self-standing TiO2(001) film of 6 cationic layers derived from the bulk brookite structure, indexed in a 9.2 × 5.4 × 5.1 Å basis, double-sided HCl adsorption, 2 per side per 50 Å² cell | LDA on r2SCAN+rVV10 geometries (remark: not checked against measurements; these methods wrongly put other TiO2 phases below rutile) | energy above the bulk rutile polymorph (P42/mnm) plus free HCl at 0 K: 62.8 meV per cation | total energy of the uncleaved crystal relative to that of bulk rutile (space group P42/mnm): -31.7 meV per cation